Crystal & Space group & Method & Direct absorption onset at α = 1 μm⁻¹ [eV] & Calculated optical absorption onset relative to E_g [eV] & Direct absorption onset at α = 10 μm⁻¹ [eV] & Direct optical absorption coefficient α at λ = 589 nm [per μm] & Ideal solar cell efficiency for a 0.5 μm thick absorber with direct absorption only [%] \\
\hline
BiCl6NaSr & P-31c & r2SCAN shifted to the HSE06 gap with spin–orbit coupling & 4.01 & 0.01 & 4.01 & 0.00 & 0.0 \\
PbSb2O6-type SrSb2O6 & P-31m & r2SCAN shifted to the HSE06 gap & 5.21 & 0.38 & 5.71 & 0.00 & 0.0 \\
KO2PaSe & P4mm & r2SCAN shifted to the HSE06 gap & 3.62 & 0.63 & 3.71 & 0.00 & 0.9 \\
CaMn4O8 & C2/m & r2SCAN+U shifted to the HSE06 gap & 3.20 & 0.61 & 4.39 & 0.00 & 2.1 \\